{"compound": "tetragonal Cr2Ir5Au", "space_group": "I4/mmm", "method": "PBEsol+DMFT", "largest lasting moment of a d shell in the paramagnet [μB]": 1.938, "largest instantaneous moment of a d shell [μB]": 2.725, "mass enhancement of the quasiparticles": 2.562}
{"compound": "CdZnSSe", "space_group": "Pmm2", "system": "-1.2% biaxial strain in the (001) plane", "method": "Stillinger-Weber (force field)", "energy relative to the unstrained cell [meV/atom]": 2.331, "mean in-plane stress, positive in tension [GPa]": -1.314}
{"compound": "orthorhombic Sc3Hf2AlRh6", "space_group": "Immm", "method": "r2SCAN+SOC", "density of states within about 0.4 eV of the Fermi level [states/eV per atom]": 0.552}
{"compound": "tetragonal ordered CuIn0.5Ga0.5S2", "space_group": "I-42m", "method": "HSE06 hybrid DFT", "mean electron effective mass [m_e]": 0.17}
{"compound": "tetragonal ordered ZnS0.5Se0.25Te0.25", "space_group": "I-4", "method": "Stillinger-Weber (force field)", "remark": "without LO-TO splitting", "highest zone-center phonon frequency [cm-1]": 436}
{"compound": "Mg4IrCu", "space_group": "I422", "system": "at 7.5 GPa", "method": "r2SCAN+SOC", "density of states within about 0.2 eV of the Fermi level [states/eV per atom]": 0.195}
{"compound": "monoclinic BAl3P3As", "space_group": "Pm", "method": "DFT (PBEsol)", "remark": "doubtful", "mean electronic relative permittivity": 9.724, "long-wavelength refractive index (mean over directions)": 3.118}
{"compound": "Cd2SeTe", "space_group": "I-42d", "method": "SevenNet-0 (machine-learned potential)", "formation energy [eV/atom]": -0.55}